Simulation summary

## Cu₅Zn₂ in C2/m, (001)-oriented surface, slab thickness = 17.5 Å
PBEsol results
⟨dNN⟩: 2.498 Å
slab thickness between the outermost nuclei: 16.44 Å
shortest interatomic contact: 2.439 Å

## stannous oxide (SnO) in Pmn2₁, 2D slab, 2 ML
rev-vdW-DF2 results
⟨dNN⟩: 2.147 Å
thickness t measured between outermost atomic centres: 8.595 Å
mean interlayer distance: 5.905 Å

## TiPtSi in Pnma, (001)-oriented surface, slab thickness = 3.7 Å
PBE results
⟨dNN⟩: 2.452 Å
slab thickness between the outermost nuclei: 2.271 Å
shortest interatomic contact: 2.360 Å

## ordered Mg₀.₅Cd₀.₂₅Zn₀.₂₅S in R3̄m, (112̄0)-oriented surface, slab thickness = 9.2 Å
PBEsol results
⟨dNN⟩: 2.438 Å
slab thickness between the outermost nuclei: 7.846 Å
shortest interatomic contact: 2.274 Å

## lithium metatantalate (LiTaO₃) in Cmcm, (010)-oriented surface, slab thickness = 3.8 Å
PBEsol results
⟨dNN⟩: 1.888 Å
slab thickness between the outermost nuclei: 2.301 Å
shortest interatomic contact: 1.819 Å

## Al₂Ru in Fm3̄m, (110)-oriented surface, slab thickness = 8.2 Å
LDA results
⟨dNN⟩: 2.457 Å
slab thickness between the outermost nuclei: 6.336 Å
shortest interatomic contact: 2.435 Å

## HfSnO₄ in Cmmm, (010)-oriented surface, slab thickness = 10.3 Å
PBE results
⟨dNN⟩: 2.035 Å
slab thickness between the outermost nuclei: 9.610 Å
shortest interatomic contact: 1.984 Å

## SnGeSb₂Te₅ in Cm, (010)-oriented surface, slab thickness = 9.3 Å
r2SCAN results
⟨dNN⟩: 2.854 Å
slab thickness between the outermost nuclei: 6.738 Å
shortest interatomic contact: 2.667 Å

## MnZnTe₂ in P3̄m1, (101̄0)-oriented surface, slab thickness = 14.2 Å
PBE results
⟨dNN⟩: 2.810 Å
slab thickness between the outermost nuclei: 13.43 Å
shortest interatomic contact: 2.771 Å

## CoPtGeSi in P21, (001) surface, 11.0 Å film
PBEsol results
⟨dNN⟩: 2.359 Å
slab thickness between the outermost nuclei: 9.063 Å
shortest interatomic contact: 2.304 Å

## HfO2, (001) film, about 13 Å thick, with S for the outermost O
PBE results
⟨dNN⟩: 2.116 Å
thickness t measured between outermost atomic centres: 13.29 Å
distance from a substituted site to the nearest host atom in the film: 2.415 Å

## CsI3 in Pnma, (010) surface, 6.8 Å film
PBEsol results
⟨dNN⟩: 3.141 Å
slab thickness between the outermost nuclei: 3.752 Å
shortest interatomic contact: 2.896 Å